r²SCAN predicts that BaSc2Ge3O10 (space group P21/m) has a volume per atom of 13.3 Å^3/atom.

r²SCAN predicts that Pr2ZnGeO6 (space group R-3) has an electron effective mass for density of states calculations of 0.52 mₑ, an effective DOS Nc (T = 300 K) of 9.5e+18 per cm³, a ΔE to next CB of 0.65 eV, a hole mass of 1.5 mₑ, a m*_DOS,h of 9.0 mₑ and a NV (300 K) of 6.8e+20 per cm³.

r²SCAN predicts that L12 Pt3Pb (space group Pm-3m) has a volume-normalized absorption cross section of a small nanosphere in water (400–700 nm) of 7.5 μm²/μm³ and a volume-normalized absorption cross section of a small nanosphere in water (700–1350 nm) of 2.2 μm²/μm³.

r²SCAN predicts that PrCuIn (space group P-62m) has a bare plasma frequency ωpl of 2.84 eV, a r.m.s. Fermi speed of 3.40 ×10⁵ m/s, a ρ0 × λ of 22.3 ×10⁻¹⁶ Ω m², a minimum unscreened plasma frequency of 2.25 eV, a largest principal plasma frequency of 3.74 eV and an electrical resistivity times electron mean free path (ρ·λ) for transport along the best axis of 12.7 ×10⁻¹⁶ Ω m².

r²SCAN gives ZrTiCo (space group Imma) a ρλ along the worst axis of 16.2 ×10⁻¹⁶ Ω m².

r²SCAN predicts that ErHP4O12 (space group P2_1/c) has an elastic constant C44 of 22.7 GPa, an elastic constant C55 of 32.5 GPa, an elastic constant C66 of 40.8 GPa, an elastic constant C15 of 13.4 GPa, an elastic constant C25 of 2.9 GPa and an elastic constant C35 of 9.3 GPa.

r²SCAN gives CoNi2 (space group Pm) a mean atoms-in-molecules (AIM) basin volume for Co of 10.4 Å³ and a mean atoms-in-molecules (AIM) basin volume for Ni of 10.7 Å³.

r2SCAN+rVV10 gives SnBi3Sb4 (space group Amm2) a real part of the dielectric function at 633 nm of -23 and an imaginary part of the dielectric function at 633 nm of 42.

r²SCAN predicts that PuTc4As2 (space group Cmmm) has a formation energy of -0.52 eV per atom.

r²SCAN gives ZrFe2Al5 (space group Cmme) a zirconium 4d occupation number per atom of 3.5, a centroid of the occupied Zr 4d PDOS (EF = 0) of -2.36 eV, an iron 3d occupation number per atom of 6.9, a centroid of the occupied Fe 3d PDOS (EF = 0) of -2.65 eV, an aluminum 3p occupation number per atom of 2.2 and a centroid of the occupied Al 3p PDOS (EF = 0) of -3.86 eV.

r2SCAN+rVV10 predicts that CH4LaNaO7P2 (space group P2_1/c) has a mean net atomic charge of Na from Bader analysis of 0.90 e, a mean net atomic charge of La from Bader analysis of 2.31 e, a mean net atomic charge of H from Bader analysis of 0.35 e, a mean net atomic charge of C from Bader analysis of -1.38 e, a mean net atomic charge of P from Bader analysis of 3.68 e and a mean net atomic charge of O from Bader analysis of -1.51 e.

r2SCAN+rVV10 predicts that La4AuTeSe2 (space group P2/m) has a volume per atom of 30.1 Å^3/atom.